Calculated properties

SOGGA predicts that intermetallic HfTiAg2 [P4mm, #99] has a N(E) within ~0.4 eV of E_F of 0.558 states/eV per atom.
BEEF-vdW predicts that a neutral hydrogen interstitial defect (H_i) in intermetallic SrIn4Ga3 [P4/mmm, #123] (32 atoms/cell) has a N(E) within ~0.4 eV of E_F of 0.355 states/eV per atom.
DFT-r2SCAN gives a neutral sulfur vacancy defect (v_S) in Hf4AuC2S [P-6m2, #187] (32 atoms/cell) a N(E) within ~0.4 eV of E_F of 0.438 states/eV per atom.
DFT-r2SCAN gives sodium at the indium position (Na_In) in Bi2Te3-type In2Te3 [R-3m, #166] (1 out of 14) (remark: doubtful: the cells may differ in a second way, such as a distortion that only some of them made, so their differences needn't come from the stated change) a N(E) within ~0.4 eV of E_F of 0.372 states/eV per atom.
DFT-HSE06 predicts that HfNb3Mo2N6 (hafnium niobium molybdenum nitride) [P3m1, #156] has a N(E) within ~0.4 eV of E_F of 0.290 states/eV per atom.
OFR2 predicts that a neutral Sr vacancy in Ba5Sr4 [I4/mmm] (27-atom cell) has a N(E) within ~0.4 eV of E_F of 1.563 states/eV per atom.
SOGGA gives Sn substituting for Si in Ti4SiN3 [P63/mmc] (25% Sn) a N(E) within ~0.4 eV of E_F of 0.454 states/eV per atom.
DFT (LDA) predicts that a neutral Cu vacancy in TiCuAl [I4mm] (27-atom cell) has a N(E) within ~0.4 eV of E_F of 0.780 states/eV per atom.
DFT-PBEsol predicts that intermetallic Sr2InSn [Fm-3m, #225] has a N(E) within ~0.4 eV of E_F of 0.586 states/eV per atom.
HISS gives Cu substituting for Ga in LaRh2GaGe [I4mm] (1 in 5) a N(E) within ~0.4 eV of E_F of 0.354 states/eV per atom.
DFT-r2SCAN gives lanthanum at the barium position (La_Ba) (site 2 of 2) in Ba4TiRu3O12 (barium titanium ruthenium oxide) [R-3m, #166] (1 out of 8) a N(E) within ~0.4 eV of E_F of 0.295 states/eV per atom, an electron spin polarization in an energy window around E_F of -60.38 %, a cell spin magnetic moment of 7 μB and a maximum local spin moment of 1.106 μB.
DFT-HSE06 gives a neutral lanthanum-on-thallium antisite (La_Tl) (next to 8 La and 2 Tl) in intermetallic La5Tl3 [C2/c, #15] (32 atoms/cell) a N(E) within ~0.4 eV of E_F of 0.764 states/eV per atom.
DFT-HSE06 predicts that intermetallic CuAuIn4 [I422, #97] has a N(E) within ~0.4 eV of E_F of 0.300 states/eV per atom.
vdW-DF2 gives LaNiRuGe2 (lanthanum nickel ruthenium germanide) [I-4m2, #119] a N(E) within ~0.4 eV of E_F of 0.676 states/eV per atom.
DFT-HSE06 gives a neutral gold-on-zinc antisite (Au_Zn) (site 1 of 3) in Ba2Au3Zn4Ge (barium gold zinc germanide) [P-4m2, #115] (30 atoms/cell) a N(E) within ~0.4 eV of E_F of 0.360 states/eV per atom.
DFT-r2SCAN gives Zr3Al2O (zirconium aluminum oxide) [P4132, #213] a N(E) within ~0.4 eV of E_F of 0.469 states/eV per atom.
DFT-r2SCAN gives intermetallic Mg3Y3Rh2Zn [P31m, #157] a N(E) within ~0.4 eV of E_F of 0.615 states/eV per atom.
DFT-PBEsol gives lutetium at the calcium position (Lu_Ca) in CaTi2O4 (calcium titanium oxide) [Cmcm, #63] (1 out of 6) a N(E) within ~0.4 eV of E_F of 0.429 states/eV per atom.
HSEsol predicts that Pb substituting for Ti (site 2 of 2) in D024 TiPd3 [P63/mmc] (1 in 12) has a N(E) within ~0.4 eV of E_F of 0.236 states/eV per atom.
r2SCAN+SOC gives Mn substituting for Ir (site 2 of 2) in Ru3Ir2 [P-6m2] (25% Mn) a N(E) within ~0.4 eV of E_F of 0.882 states/eV per atom.
DFT-HSE06 predicts that a neutral aluminum-on-copper antisite (Al_Cu) (site 2 of 4) in intermetallic Ag2Cu2Al [P3m1, #156] (40 atoms/cell) has a N(E) within ~0.4 eV of E_F of 0.216 states/eV per atom.
WC predicts that intermetallic Pt9InSn2 [P4/mmm, #123] has a N(E) within ~0.4 eV of E_F of 0.456 states/eV per atom.
DFT-PBEsol predicts that zinc at the tin position (Zn_Sn) in intermetallic Ti2Sn [P63/mmc, #194] (1 out of 12) has a N(E) within ~0.4 eV of E_F of 0.964 states/eV per atom.
rMS-RPBEl predicts that platinum at the iridium position (Pt_Ir) in intermetallic Mo2Ir3Rh3 [P-6m2, #187] (1 out of 9) has a N(E) within ~0.4 eV of E_F of 0.745 states/eV per atom.
BEEF-vdW predicts that V6SnGe (vanadium tin germanide) [Pm-3, #200] has a N(E) within ~0.4 eV of E_F of 1.371 states/eV per atom.
vdW-DF3-opt1 predicts that HfWN (hafnium tungsten nitride) [P3m1, #156] has a N(E) within ~0.4 eV of E_F of 0.370 states/eV per atom.
DFT-PBEsol predicts that intermetallic CeZn5 [P6/mmm, #191] has a N(E) within ~0.4 eV of E_F of 1.636 states/eV per atom and a maximum local spin moment of 0.511 μB.
OFR2 gives iridium at the tungsten position (Ir_W) in α-WP2 (1 out of 12) a N(E) within ~0.4 eV of E_F of 0.295 states/eV per atom.
DFT-HSE06 predicts that a neutral zinc-on-zirconium antisite (Zn_Zr) in intermetallic Zr2Zn3Al3 [Pmmm, #47] (32 atoms/cell) has a N(E) within ~0.4 eV of E_F of 0.265 states/eV per atom.
r2SCAN+SOC gives L12 TiAl3 a N(E) within ~0.4 eV of E_F of 0.525 states/eV per atom.
mTASK gives zinc-blende GaBi [F-43m, #216] a N(E) within ~0.4 eV of E_F of 0.051 states/eV per atom.
DFT (LDA) predicts that La2CoPdC [P4/mmm] has a N(E) within ~0.4 eV of E_F of 0.569 states/eV per atom.